Simulation summary

compound; case; method; remark; result
an adlayer of (CH3)3CN on Si-terminated hexagonal MoSi2(10-11); 1.78 nm² cell; RPBE//rev-vdW-DF2; not checked against measurements; "average formation energy per adsorbate at a coverage of 0.6 nm⁻², relative to gas-phase CH4, NH3 and H2 3.55 eV; average formation energy per adsorbate at a coverage of 1.1 nm⁻², relative to gas-phase CH4, NH3 and H2 3.57 eV; average formation energy per adsorbate at a coverage of 1.7 nm⁻², relative to gas-phase CH4, NH3 and H2 3.50 eV; average formation energy per adsorbate at a coverage of 2.2 nm⁻², relative to gas-phase CH4, NH3 and H2 3.53 eV; average formation energy per adsorbate at a coverage of 2.8 nm⁻², relative to gas-phase CH4, NH3 and H2 3.76 eV; average formation energy per adsorbate at a coverage of 3.4 nm⁻², relative to gas-phase CH4, NH3 and H2 4.09 eV"
adsorbed layer of Cl atoms on Al-terminated RuAl(100); surface cell area 1.07 nm²; rev-vdW-DF2; "not checked against measurements; at best metastable in rev-vdW-DF2; a forced packing, past saturation; lies above a mixture of thinner and denser layers in rev-vdW-DF2"; ΔEf per adsorbate at 13.0 nm^-2 vs. Cl2(g), mean -1.52 eV
Cl adatom layer on the Si/Ti-terminated TiSi2(131) slab (Strukturbericht C54, bulk lattice parameters a < b < c); surface cell area 1.11 nm²; rev-vdW-DF2; "not checked against measurements; the surface itself rearranges"; "ΔEf per adsorbate at 6.3 nm^-2 vs. Cl2(g), mean -2.36 eV; ΔEf per adsorbate at 7.2 nm^-2 vs. Cl2(g), mean -2.26 eV; ΔEf per adsorbate at 10.9 nm^-2 vs. Cl2(g), mean -1.84 eV"
an adlayer of CHC on Si-terminated TiSi(210) (axes b < c < a); 0.97 nm² cell; r2SCAN+rVV10//rev-vdW-DF2; "not checked against measurements; the surface itself rearranges; at best metastable in rev-vdW-DF2"; mean reaction energy per adsorbate for forming the adlayer from CH4(g) and H2(g), at 10.3 nm⁻² 4.01 eV
Rh adatoms on a Rh(111) slab; surface cell area 1.01 nm²; r2SCAN+rVV10//rev-vdW-DF2; "not checked against measurements; lies above a mixture of thinner and denser layers in rev-vdW-DF2; the slab's lower magnetic state isn't used"; "average formation energy per adsorbate at a coverage of 4.0 nm⁻², relative to bulk Rh 1.01 eV; average formation energy per adsorbate at a coverage of 6.0 nm⁻², relative to bulk Rh 0.79 eV; average formation energy per adsorbate at a coverage of 7.9 nm⁻², relative to bulk Rh 0.56 eV; average formation energy per adsorbate at a coverage of 9.9 nm⁻², relative to bulk Rh 0.46 eV; average formation energy per adsorbate at a coverage of 11.9 nm⁻², relative to bulk Rh 0.30 eV; average formation energy per adsorbate at a coverage of 13.9 nm⁻², relative to bulk Rh 0.17 eV"
CH3C adsorbed on Co/Si-terminated CoSi(100); surface cell area 1.17 nm²; rev-vdW-DF2; not checked against measurements; "mean reaction energy per adsorbate for forming the adlayer from CH4(g) and H2(g), at 0.9 nm⁻² 1.81 eV; mean reaction energy per adsorbate for forming the adlayer from CH4(g) and H2(g), at 2.6 nm⁻² 1.76 eV; mean reaction energy per adsorbate for forming the adlayer from CH4(g) and H2(g), at 4.3 nm⁻² 1.88 eV; mean reaction energy per adsorbate for forming the adlayer from CH4(g) and H2(g), at 5.1 nm⁻² 1.90 eV; mean reaction energy per adsorbate for forming the adlayer from CH4(g) and H2(g), at 6.0 nm⁻² 2.09 eV; mean reaction energy per adsorbate for forming the adlayer from CH4(g) and H2(g), at 6.8 nm⁻² 2.20 eV"
Al(CH3) adsorbed on Ru(10-15); surface cell area 1.35 nm²; optB88-vdW//rev-vdW-DF2; "not checked against measurements; a forced packing, past saturation"; mean formation energy per adsorbate at 12.6 per nm², against Al(s), CH4(g) and H2(g) -0.76 eV
acac overlayer on the (111) face of molybdenum; 1.55 nm² cell, acac: acetylacetonate; rev-vdW-DF2; "not checked against measurements; lies above a mixture of thinner and denser layers in rev-vdW-DF2"; average formation energy per adsorbate at a coverage of 1.3 nm⁻², relative to gas-phase CH4, H2O and H2 2.26 eV
an adlayer of CH3C on Al/Sc-terminated Al3Sc(111); 1.16 nm² cell; r2SCAN+rVV10//rev-vdW-DF2; not checked against measurements; "mean reaction energy per adsorbate for forming the adlayer from CH4(g) and H2(g), at 0.9 nm⁻² 2.25 eV; mean reaction energy per adsorbate for forming the adlayer from CH4(g) and H2(g), at 2.6 nm⁻² 2.17 eV; mean reaction energy per adsorbate for forming the adlayer from CH4(g) and H2(g), at 3.4 nm⁻² 2.11 eV; mean reaction energy per adsorbate for forming the adlayer from CH4(g) and H2(g), at 6.9 nm⁻² 2.15 eV"
an adlayer of atomic C on Si-terminated tetragonal WSi2(112); 1.24 nm² cell; optB88-vdW//rev-vdW-DF2; not checked against measurements; mean reaction energy per adsorbate for forming the adlayer from CH4(g) and H2(g), at 0.8 nm⁻² 2.09 eV
adsorbed layer of Br atoms on Si-terminated Mo3Si(110); surface cell area 1.35 nm²; r2SCAN+rVV10//rev-vdW-DF2; "not checked against measurements; the surface itself rearranges"; ΔEf per adsorbate at 10.3 nm^-2 vs. Br2(g), mean -1.35 eV
an adlayer of OH on Ni/Si-terminated NiSi(111); 1.16 nm² cell; RPBE//rev-vdW-DF2; "not checked against measurements; the surface itself rearranges; lies above a mixture of thinner and denser layers in rev-vdW-DF2; may be far too high, as forms that rebuild the surface were set aside"; mean reaction energy per adsorbate for forming the adlayer from H2O(g) and H2(g), at 13.0 nm⁻² -0.37 eV
an adlayer of CN on Ni(111); 0.85 nm² cell; r2SCAN+rVV10//rev-vdW-DF2; "not checked against measurements; its magnetic state may differ from rev-vdW-DF2's"; average formation energy per adsorbate at a coverage of 11.8 nm⁻², relative to gas-phase CH4, NH3 and H2 3.31 eV
adsorbed layer of F atoms on Si-terminated CoSi2(111); surface cell area 1.12 nm²; rev-vdW-DF2; "not checked against measurements; the surface itself rearranges; lies above a mixture of thinner and denser layers in rev-vdW-DF2; the thin slab's top layer has slid"; "ΔEf per adsorbate at 9.0 nm^-2 vs. F2(g), mean -3.91 eV; ΔEf per adsorbate at 9.9 nm^-2 vs. F2(g), mean -3.85 eV; ΔEf per adsorbate at 11.7 nm^-2 vs. F2(g), mean -3.78 eV"
an adlayer of CH3O on Si-terminated TaSi2(10-12); 1.53 nm² cell; rev-vdW-DF2; not checked against measurements; "average formation energy per adsorbate at a coverage of 0.7 nm⁻², relative to gas-phase CH4, H2O and H2 -0.21 eV; average formation energy per adsorbate at a coverage of 2.6 nm⁻², relative to gas-phase CH4, H2O and H2 -0.10 eV; average formation energy per adsorbate at a coverage of 3.9 nm⁻², relative to gas-phase CH4, H2O and H2 -0.07 eV; average formation energy per adsorbate at a coverage of 5.2 nm⁻², relative to gas-phase CH4, H2O and H2 -0.05 eV; average formation energy per adsorbate at a coverage of 6.5 nm⁻², relative to gas-phase CH4, H2O and H2 0.00 eV"
adlayer of RhCp on Si-terminated MnP-type RhSi(011) (axes b < a < c); surface cell area 1.58 nm²; r2SCAN+rVV10//rev-vdW-DF2; not checked against measurements; "mean formation energy per adsorbate at 0.6 per nm², against Rh(s), CH4(g) and H2(g) 4.95 eV; mean formation energy per adsorbate at 1.3 per nm², against Rh(s), CH4(g) and H2(g) 4.96 eV; mean formation energy per adsorbate at 1.9 per nm², against Rh(s), CH4(g) and H2(g) 4.95 eV; mean formation energy per adsorbate at 2.5 per nm², against Rh(s), CH4(g) and H2(g) 4.93 eV; mean formation energy per adsorbate at 3.2 per nm², against Rh(s), CH4(g) and H2(g) 5.19 eV; mean formation energy per adsorbate at 3.8 per nm², against Rh(s), CH4(g) and H2(g) 5.48 eV"
P adatoms on the Ni-terminated (100) surface of δ-Ni2Si (axes b < a < c); surface cell area 1.05 nm²; optB88-vdW//rev-vdW-DF2; not checked against measurements; mean reaction energy per adsorbate for forming the adlayer from PH3(g) and H2(g), at 15.3 nm⁻² -0.50 eV
adlayer of atomic N on N-terminated ε-TaN(10-11); surface cell area 1.12 nm²; rev-vdW-DF2; "not checked against measurements; the surface itself rearranges"; "ΔEf per adsorbate at 7.1 nm^-2 vs. N2(g), mean -0.47 eV; ΔEf per adsorbate at 10.7 nm^-2 vs. N2(g), mean 0.16 eV"
an adlayer of MeCp on Sc/Si-terminated ScSi(010) (axes c < a < b); 1.6 nm² cell; r2SCAN+rVV10//rev-vdW-DF2; not checked against measurements; "mean reaction energy per adsorbate for forming the adlayer from CH4(g) and H2(g), at 0.6 nm⁻² 5.02 eV; mean reaction energy per adsorbate for forming the adlayer from CH4(g) and H2(g), at 1.3 nm⁻² 5.00 eV; mean reaction energy per adsorbate for forming the adlayer from CH4(g) and H2(g), at 1.9 nm⁻² 5.05 eV; mean reaction energy per adsorbate for forming the adlayer from CH4(g) and H2(g), at 2.5 nm⁻² 5.13 eV; mean reaction energy per adsorbate for forming the adlayer from CH4(g) and H2(g), at 3.1 nm⁻² 5.46 eV; mean reaction energy per adsorbate for forming the adlayer from CH4(g) and H2(g), at 4.4 nm⁻² 6.03 eV"
an adlayer of NH2 on Si-terminated HfSi(210) (axes b < c < a); 1.07 nm² cell; r2SCAN+rVV10//rev-vdW-DF2; "not checked against measurements; the surface itself rearranges"; mean reaction energy per adsorbate for forming the adlayer from NH3(g) and H2(g), at 9.4 nm⁻² -0.58 eV
an adlayer of CH3C on Ir(211); 1.09 nm² cell; rev-vdW-DF2; -; "mean reaction energy per adsorbate for forming the adlayer from CH4(g) and H2(g), at 0.9 nm⁻² 0.73 eV; mean reaction energy per adsorbate for forming the adlayer from CH4(g) and H2(g), at 2.7 nm⁻² 0.77 eV; mean reaction energy per adsorbate for forming the adlayer from CH4(g) and H2(g), at 3.7 nm⁻² 0.80 eV; mean reaction energy per adsorbate for forming the adlayer from CH4(g) and H2(g), at 4.6 nm⁻² 0.83 eV; mean reaction energy per adsorbate for forming the adlayer from CH4(g) and H2(g), at 5.5 nm⁻² 0.85 eV; mean reaction energy per adsorbate for forming the adlayer from CH4(g) and H2(g), at 7.3 nm⁻² 0.97 eV"
adsorbed layer of F atoms on Pt(111); surface cell area 1.29 nm²; optB88-vdW//rev-vdW-DF2; "at best metastable in rev-vdW-DF2; may be far too high, as forms that rebuild the surface were set aside"; ΔEf per adsorbate at 19.4 nm^-2 vs. F2(g), mean -1.14 eV
(CH3)3CN adsorbed on W(110); surface cell area 1.78 nm²; optB88-vdW//rev-vdW-DF2; not checked against measurements; average formation energy per adsorbate at a coverage of 3.9 nm⁻², relative to gas-phase CH4, NH3 and H2 1.07 eV
an adlayer of iPr-amd on Al/Co-terminated CoAl(110); 1.6 nm² cell, iPr-amd: N,N'-diisopropylacetamidinate; rev-vdW-DF2; not checked against measurements; "average formation energy per adsorbate at a coverage of 1.3 nm⁻², relative to gas-phase CH4, NH3 and H2 5.15 eV; average formation energy per adsorbate at a coverage of 1.9 nm⁻², relative to gas-phase CH4, NH3 and H2 5.38 eV"
layer of H adatoms on the Al-terminated (001) surface of θ-phase CuAl2; surface cell area 1.46 nm²; optB88-vdW//rev-vdW-DF2; not checked against measurements; "ΔEf per adsorbate at 0.7 nm^-2 vs. H2(g), mean -0.14 eV; ΔEf per adsorbate at 2.7 nm^-2 vs. H2(g), mean -0.14 eV; ΔEf per adsorbate at 5.5 nm^-2 vs. H2(g), mean -0.13 eV; ΔEf per adsorbate at 8.2 nm^-2 vs. H2(g), mean -0.13 eV; ΔEf per adsorbate at 10.9 nm^-2 vs. H2(g), mean -0.14 eV; ΔEf per adsorbate at 19.2 nm^-2 vs. H2(g), mean -0.10 eV"
adsorbed layer of N atoms on Al/Ir-terminated IrAl(110); surface cell area 1.02 nm²; optB88-vdW//rev-vdW-DF2; not checked against measurements; "ΔEf per adsorbate at 1.0 nm^-2 vs. N2(g), mean 0.02 eV; ΔEf per adsorbate at 3.9 nm^-2 vs. N2(g), mean 0.10 eV"
an adlayer of CN on Al-terminated Al3Ta(110); 1.4 nm² cell; r2SCAN+rVV10//rev-vdW-DF2; "not checked against measurements; the surface itself rearranges; at best metastable in rev-vdW-DF2; may be far too high, as forms that rebuild the surface were set aside"; average formation energy per adsorbate at a coverage of 9.3 nm⁻², relative to gas-phase CH4, NH3 and H2 2.68 eV
adsorbed layer of Cl atoms on Si/Ti-terminated Ti5Si3(0001); surface cell area 1.44 nm²; RPBE//rev-vdW-DF2; "not checked against measurements; the surface itself rearranges; at best metastable in rev-vdW-DF2; its magnetic state may differ from rev-vdW-DF2's; the program warned about an electronic state; may be far too high, as forms that rebuild the surface were set aside"; ΔEf per adsorbate at 12.5 nm^-2 vs. Cl2(g), mean -1.23 eV
adlayer of EtCp on Si-terminated IrSi(011) (axes b < a < c); surface cell area 1.57 nm²; optB88-vdW//rev-vdW-DF2; not checked against measurements; mean reaction energy per adsorbate for forming the adlayer from CH4(g) and H2(g), at 5.1 nm⁻² 6.29 eV